Calculations on gaseous Ta(SH) (name: (sulfanyl)tantalum) with ωB97M-V//ωB97X-D3(BJ) (remark: a ground state's spin is unsure) yield a Ta 6s share of the orbital emptied by vertical ionization of 75 %, a Ta 5d share of the orbital emptied by vertical ionization of 21 % and a root-mean-square radius of the orbital emptied by vertical ionization of 1.9 Å. Calculations on gaseous Ta(NtBu)F (name: (tert-butylimido)fluorotantalum) with ωB97M-V//ωB97X-D3(BJ) (remark: spin-contaminated) yield a Ta 6s share of the orbital emptied by vertical ionization of 56 %, a Ta 5d share of the orbital emptied by vertical ionization of 36 %, a share of the orbital emptied by vertical ionization that lies outside the free atoms' occupied shells of 6 % and a root-mean-square radius of the orbital emptied by vertical ionization of 1.7 Å. Calculations on gaseous Ta(NEtMe)2 (name: bis(ethylmethylamido)tantalum) with ωB97M-V//ωB97X-D3(BJ) yield a Ta 6s share of the orbital emptied by vertical ionization of 53 %, a Ta 5d share of the orbital emptied by vertical ionization of 40 % and a root-mean-square radius of the orbital emptied by vertical ionization of 1.9 Å.